First-principles data

TM predicts that Zr₃Co₂Cu (No. 123) has a density of states within about 0.2 eV of the Fermi level of 1.023 states/eV per atom.

DFT-LDA gives Ca₂PtSn (No. 36) a density of states within about 0.2 eV of the Fermi level of 0.310 states/eV per atom.

HSE12s gives CaMg₂Pt (No. 63) a density of states within about 0.2 eV of the Fermi level of 0.434 states/eV per atom.

r2SCAN meta-GGA predicts that Ti2MoGe2Si4 (C222) (+1.5% biaxial strain in the (100) plane, other dimensions held) has a density of states within about 0.2 eV of the Fermi level of 0.302 states/eV per atom, an energy relative to the unstrained cell of 8.240 meV/atom and a mean in-plane stress, positive in tension of 6.005 GPa.

DFT (PBEsol) gives Ag₈Ga (No. 139) a density of states within about 0.2 eV of the Fermi level of 0.300 states/eV per atom, a shear modulus (Hill average) of 28.80 GPa, a Young's modulus (Hill average) of 79.82 GPa, an elastic constant C11 of 173.6 GPa, an elastic constant C12 of 71.97 GPa and an elastic constant C13 of 104.3 GPa.

DFT-LDA predicts that Sr₂CuO₂ClI (No. 107) has a density of states within about 0.2 eV of the Fermi level of 0.150 states/eV per atom.

r2SCAN meta-GGA predicts that Cu3Au-type PtCu₃ (-3% uniaxial strain along [110]) has a density of states within about 0.2 eV of the Fermi level of 0.422 states/eV per atom, an energy relative to the unstrained cell of 6.884 meV/atom and a uniaxial stress, positive in tension of -6.289 GPa.

WC predicts that rutile TaO2 (P42/mnm) (+2.25% uniaxial strain along [100]) has a density of states within about 0.2 eV of the Fermi level of 0.379 states/eV per atom.

DFT (PBEsol) predicts that Cr₄Al₃ (No. 139) (-0.8% biaxial strain in the (001) plane) has a density of states within about 0.2 eV of the Fermi level of 0.514 states/eV per atom, a spin polarisation near the Fermi level of -6.27 %, a largest spin moment on one atom of 0.770 μB, an energy relative to the unstrained cell of 1.707 meV/atom and a mean in-plane stress, positive in tension of -2.497 GPa.

vdW-DF3-opt1 gives RuCo₄Al₅ (No. 65) a density of states within about 0.2 eV of the Fermi level of 0.294 states/eV per atom.

DFT-LDA gives Cu3Au-type TiPt₃ (+0.5% uniaxial strain along [001]) (remark: doubtful) a density of states within about 0.2 eV of the Fermi level of 0.485 states/eV per atom.

DFT (PBEsol) predicts that V₂Cr₃Ru (No. 166) has a density of states within about 0.2 eV of the Fermi level of 1.592 states/eV per atom, a spin polarisation near the Fermi level of 4.54 % and a largest spin moment on one atom of 0.169 μB.